DFT results

According to r²SCAN, Ca₂Sn₃PbTe₆ (#5) (remark: doubtful) has a hole mass (harmonic mean over directions) of 0.123 m_e.

According to mBEEF, Sr₂CdI₆ (#162) (remark: doubtful) has a mean electron effective mass of 0.59 m_e.

According to HSE06, MgPt₄AgSb (#123) has a bulk modulus of 165 GPa.

At the PBEsol+DMFT level, W₃MoS₃Se₅ (#156) ((0001) biaxial strain, ε = -2%) shows a largest lasting moment of a d shell in the paramagnet of 0.000 μB and a largest instantaneous moment of a d shell of 1.743 μB.